Calculated properties

α-cristobalite-like carbon dioxide(100) surface (P4_12_12), film thickness 8.0 Å by PBE0@PBE => calculated band gap 7.25 eV
Li-Au-Sn compound LiAuSn2 (P-3m1) by GGA-PBEsol => DOS within ~0.2 eV of EF 0.354 states/eV per atom, average vF 9.885 10⁵ m/s
BiSb5Te9 (Cm), 2D form, 2 layers thick by PET-OMAD-S+D3(BJ) (machine-learned potential) => cleavage energy 0.80 J/m^2
magnesium germanide (Mg5Ge) (R32), substitutional Cd on the Mg site (next to 3 Ge and 9 Mg), site fraction 1/20 by GGA-PBE => cell parameter a 5.459 Å, unit cell dimension c 14.99 Å, average bond length at the dopant site (12 nearest neighbors) 3.149 Å, per-atom volume change ΔV/V0 0.194 %
Ba2CuO3 (Immm), (100) surface, 7.6 Å film by GGA-PBE => WF 2.06 eV
rhombohedral perovskite lanthanum aluminate, substitutional Si on the Al site, site fraction 1/8 by GGA-PBE => calculated max. energy gap near EF 3.486 eV, calculated ε(lowest unoccupied) − ε(highest occupied) 0.000 eV; vs experiment: undoped LaAlO3 (perovskite, R-3c): band gap 5.6 eV
Co2GeSi (P21), (001) surface, 13.4 Å film by GGA-PBE (remark: doubtful: it includes the strain energy of another functional's geometry) => E_surf 1.82 J/m^2
magnesium calcium chloride (Mg2CaCl6) (C2/m) by GLLB-SC => calculated band gap 8.84 eV
rhombohedral indium oxide by GGA-PBEsol => ΔEf -1.63 eV atom⁻¹; vs experiment: formation enthalpy -925.92 kJ/mol (α, 298 K)
L10 NiZn (P4/mmm), (110) surface, 9.6 Å film by WC (remark: doubtful: it includes the strain energy of another functional's geometry) => E_surf 1.91 J/m^2
indium(I) chloride(001) surface (Cmcm), film thickness 11.2 Å by GGA-PBE => E_vac − E_VBM 5.06 eV
W-Ta compound WTa2 (Fmmm), (010) facet, film thickness 6.9 Å by GGA-PBEsol => E_surf 2.95 J/m^2